First-principles data

formula & symmetry & system & functional & remark & result \\
\hline
tetragonal YZn₂Ge & P4/mmm, no. 123 & +0.8% biaxial strain in the (001) plane & PBEsol & without LO-TO splitting & top optical phonon 219 cm⁻¹ \\
trigonal SrNi₂Sb₂ & P3̄m1, no. 164 & - & PBEsol & - & density of states within about 0.2 eV of the Fermi level 0.623 states/eV per atom \\
monoclinic Ca₄SeS₅ & Cm, no. 8 & - & AM05 & doubtful: it includes the strain energy of another functional's geometry & energy of formation -1.50 eV per atom \\
tetragonal Li₂ZnBr₄ & P4̄2m, no. 111 & - & PBEsol+U+D3(BJ)-ATM & - & lowest optical phonon at the zone centre (negative if imaginary) 55.36 cm⁻¹; mean electronic relative permittivity 3.320; long-wavelength refractive index (mean over directions) 1.822; birefringence (extraordinary less ordinary index) -0.005 \\
Ti2Ru & Cmcm & - & r²SCAN+rVV10 & - & density of states within about 0.2 eV of the Fermi level 0.725 states/eV per atom; energy relative to the P4/mmm structure -28.76 meV/atom \\
MgZrRuRh & F-43m & - & HSE06 & - & volume 15.9 Å³ per atom \\
MgS & P42/mnm & - & HSE06 & - & lowest optical phonon at the zone centre (negative if imaginary) 49.56 cm⁻¹ \\
tetragonal Hf₂MoPd & P4/mmm, no. 123 & - & RPA@r²SCAN & - & energy of formation -0.44 eV per atom \\
cubic Cs₂NaGaCl₆ & Fm3̄m, no. 225 & - & PBEsol & doubtful & lowest optical phonon at the zone centre (negative if imaginary) 47.11 cm⁻¹ \\
monoclinic Cu₂Au₃Sn & C2/m, no. 12 & - & PET-OMAD-S (machine-learned potential) & - & bulk modulus 114 GPa \\
Ir2CoAl4 & R-3m & - & MACE-MPA-0 (machine-learned potential) & - & lowest optical phonon at the zone centre (negative if imaginary) 82.43 cm⁻¹ \\
Sc4SeS5 & Pm & - & PBEsol & - & mean electron mass 0.78 electron masses \\
orthorhombic Al₃NPAs & Imm2, no. 44 & at 2.5 GPa & PBEsol & - & theoretical band gap 0.47 eV \\
monoclinic PdPtAuCu₂ & Cm, no. 8 & - & HSE06 & - & theoretical band gap 0.00 eV \\
tetragonal TiTaAu & P4/nmm, no. 129 & - & HISS+SOC & - & volume 17.1 Å³ per atom \\
L12 Mn₃Ge & - & -1% biaxial strain in the (001) plane & PBEsol & without LO-TO splitting & top optical phonon 312 cm⁻¹ \\
tetragonal Al₅N₄Sb & I4̄m2, no. 119 & - & r²SCAN-L & - & density of states within about 0.2 eV of the Fermi level 0.217 states/eV per atom \\
tetragonal CuO & P4₂/mmc, no. 131 & - & r2SCAN & - & resistivity times mean free path, ρλ (in the basal plane) 16.16 10⁻¹⁶ Ω m²; resistivity times mean free path, ρλ (along c) 8.053 10⁻¹⁶ Ω m² \\
rhombohedral LiGePSe & R3m, no. 160 & - & revTPSS & doubtful: the gap is so narrow that the bands may be inverted & hole mass (harmonic mean over directions) 0.319 m_e \\
HfCuNi & I4mm & - & AM05 & - & density of states within about 0.2 eV of the Fermi level 0.394 states/eV per atom; mean Fermi velocity 4.844 10⁵ m/s \\
orthorhombic NbVO₅ & Ama2, no. 40 & +2.4% biaxial strain in the (001) plane & DD-PBE0 & - & theoretical smallest direct gap 4.557 eV \\
monoclinic NaSbTi₂O₆ & C2/m, no. 12 & - & r2SCAN & - & mean electron mass 1.39 electron masses \\
monoclinic BaAs₃ & C2/m, no. 12 & - & vdW-DF3-opt2 & - & theoretical band gap 0.00 eV \\
tetragonal BaLaNiO₄ & I4mm, no. 107 & - & MACE-MPA-0 (machine-learned potential) & - & volume 14.4 Å³ per atom \\